First-principles data

When AlGaSSe2 (Pmm2, #25) (2/2 SL) is calculated with DFT (r2SCAN), the strong-absorption onset (α = 10 μm⁻¹) is 4.026 eV, the optical reflectance for 589 nm light is 17.25 %, the index of refraction at 589 nm is 2.421, the k (589 nm) is 0.000, the index of refraction at 193 nm is 2.478 and the k (193 nm) is 1.911.